Simulation summary

We ran r2SCAN+rVV10 on LuI₂Br in P1̄, no. 2 and found that its effective hole mass m_h* along the direction of largest mass is 3.14 mₑ, its energy separation between the highest and second-highest valence bands at the VBM k-point is 0.09 eV, its smallest vertical gap to the next band up among states near the conduction band edge is 0.06 eV, its minimum VB1–VB2 splitting over states near the VBM is 0.02 eV, its average effective mass of the heavier carrier is 1.86 mₑ and its mean effective mass ratio max(m_e*, m_h*)/min(m_e*, m_h*) is 1.29.
When AlOI in Pca2₁, no. 29 is calculated with r²SCAN, the effective hole mass m_h* along the direction of largest mass is 13.4 mₑ, the energy separation between the highest and second-highest valence bands at the VBM k-point is 0.36 eV, the smallest vertical gap to the next band up among states near the conduction band edge is 2.00 eV, the minimum VB1–VB2 splitting over states near the VBM is 0.00 eV and the mean intralayer effective mass of holes with the r²SCAN functional is 0.60 mₑ.
When MgIn2Te4 in P-42m is calculated with r2SCAN+rVV10, the effective hole mass m_h* along the direction of largest mass is 0.85 mₑ, the energy separation between the highest and second-highest valence bands at the VBM k-point is 0.00 eV, the smallest vertical gap to the next band up among states near the conduction band edge is 0.00 eV and the minimum VB1–VB2 splitting over states near the VBM is 0.00 eV.
We ran r²SCAN on La3Ga5SnO14 in P321 and found that its effective hole mass m_h* along the direction of largest mass is 9.79 mₑ, its energy separation between the highest and second-highest valence bands at the VBM k-point is 0.02 eV, its smallest vertical gap to the next band up among states near the conduction band edge is 1.24 eV, its minimum VB1–VB2 splitting over states near the VBM is 0.00 eV, its absolute CBM offset between spin channels is 0.00 eV and its energy separation between the VBM and the opposite-spin valence band edge is 0.00 eV.
When LiInSi2O6 in C2/c is calculated with r²SCAN, the effective hole mass m_h* along the direction of largest mass is 9.53 mₑ, the energy separation between the highest and second-highest valence bands at the VBM k-point is 0.22 eV, the smallest vertical gap to the next band up among states near the conduction band edge is 2.72 eV, the minimum VB1–VB2 splitting over states near the VBM is 0.02 eV, the absolute CBM offset between spin channels is 0.00 eV and the energy separation between the VBM and the opposite-spin valence band edge is 0.00 eV.
When LiSiON in Pca2₁, no. 29 is calculated with r²SCAN, the effective hole mass m_h* along the direction of largest mass is 4.79 mₑ, the energy separation between the highest and second-highest valence bands at the VBM k-point is 0.01 eV, the smallest vertical gap to the next band up among states near the conduction band edge is 1.03 eV and the minimum VB1–VB2 splitting over states near the VBM is 0.00 eV.
When TlKSe in Pnma, no. 62 is calculated with r²SCAN, the effective hole mass m_h* along the direction of largest mass is 0.54 mₑ, the energy separation between the highest and second-highest valence bands at the VBM k-point is 0.77 eV, the smallest vertical gap to the next band up among states near the conduction band edge is 0.00 eV, the minimum VB1–VB2 splitting over states near the VBM is 0.60 eV, the absolute CBM offset between spin channels is 0.00 eV and the energy separation between the VBM and the opposite-spin valence band edge is 0.00 eV.
We ran r²SCAN on AlSr₂SbO₆ in P3̄m1, no. 164 and found that its effective hole mass m_h* along the direction of largest mass is 3.54 mₑ, its energy separation between the highest and second-highest valence bands at the VBM k-point is 0.18 eV, its smallest vertical gap to the next band up among states near the conduction band edge is 0.62 eV, its minimum VB1–VB2 splitting over states near the VBM is 0.01 eV, its absolute CBM offset between spin channels is 0.00 eV and its energy separation between the VBM and the opposite-spin valence band edge is 0.00 eV.
We ran r²SCAN on CdSiP₂ chalcopyrite and found that its effective hole mass m_h* along the direction of largest mass is 0.56 mₑ, its energy separation between the highest and second-highest valence bands at the VBM k-point is 0.28 eV, its smallest vertical gap to the next band up among states near the conduction band edge is 0.65 eV, its minimum VB1–VB2 splitting over states near the VBM is 0.21 eV, its absolute CBM offset between spin channels is 0.00 eV and its energy separation between the VBM and the opposite-spin valence band edge is 0.00 eV. As measured, it has a hole mass of 0.7 m_e (chalcopyrite).
When InCaBr₃ in Cmcm, no. 63 is calculated with r2SCAN+rVV10, the effective hole mass m_h* along the direction of largest mass is 2.13 mₑ, the energy separation between the highest and second-highest valence bands at the VBM k-point is 0.90 eV, the smallest vertical gap to the next band up among states near the conduction band edge is 0.74 eV, the minimum VB1–VB2 splitting over states near the VBM is 0.41 eV, the absolute CBM offset between spin channels is 0.00 eV and the energy separation between the VBM and the opposite-spin valence band edge is 0.00 eV.
We ran r2SCAN+rVV10 on TlOBr in Pmmn, no. 59 and found that its effective hole mass m_h* along the direction of largest mass is 5.84 mₑ, its energy separation between the highest and second-highest valence bands at the VBM k-point is 0.14 eV, its smallest vertical gap to the next band up among states near the conduction band edge is 2.31 eV, its minimum VB1–VB2 splitting over states near the VBM is 0.00 eV and its average in-plane m_e* is 0.21 mₑ.
We ran r2SCAN+rVV10 on Sn₃ZnCuP₅ in P2₁, no. 4 and found that its effective hole mass m_h* along the direction of largest mass is 0.87 mₑ, its energy separation between the highest and second-highest valence bands at the VBM k-point is 0.08 eV, its smallest vertical gap to the next band up among states near the conduction band edge is 0.00 eV, its minimum VB1–VB2 splitting over states near the VBM is 0.01 eV, its absolute CBM offset between spin channels is 0.00 eV and its energy separation between the VBM and the opposite-spin valence band edge is 0.00 eV.